DFT results

Crystal; Symmetry; Functional; Remark; Result
half-Heusler LiAlSi; -; r2SCAN; -; "frequency shift per unit pressure of the highest Gamma-point phonon 7.60 cm⁻¹ per GPa; mode Grüneisen parameter of the highest-frequency zone-center phonon 1.36; dω/dP of the highest Raman-active mode 7.60 cm⁻¹ per GPa; minimum Grüneisen parameter of zone-center modes above 50 cm⁻¹ 1.31; bulk modulus under hydrostatic pressure 67 GPa"
KLiHfTe3; #11; r2SCAN; without LO-TO splitting; maximum zone-center phonon frequency (no LO-TO splitting) 367 cm-1
scandium iodide (ScI3); #194; r2SCAN+D4; -; "smallest separation ΔE_min to the next band for near-edge hole states 0.12 eV; lowest hole effective mass in any crystal direction 0.79 m0; maximum eigenvalue of the hole effective-mass tensor 5.38 m0; vertical energy spacing from the valence band edge to the next band below 0.72 eV; limited electron density-of-states effective mass 1.28 m0"
ThSbTe; #139; r2SCAN; -; calculated bandgap energy 0.00 eV
potassium cuprate(III) (KCuO2); #63; r2SCAN; -; formation energy -1.16 eV per atom
aluminum monosulfide (AlS); #160; r2SCAN+rVV10; -; magnetic moment per atom 0.00 μ_B/atom
Cs2CdO2; #139; a calculation of effective masses (r2SCAN on HSE06's structure, without spin-orbit coupling); -; "average effective mass of holes with the r²SCAN functional 2.16 m0; electron density-of-states effective mass 0.80 m0; m*e along the lightest axis 0.37 m0; m*e along the heaviest axis 1.29 m0; vertical energy gap from the conduction band edge to the next band up 1.93 eV; valence-band DOS effective mass 6.03 m0"
PdAg4Cd2In2; #69; r2SCAN; -; magnetic moment per atom 0.00 μ_B/atom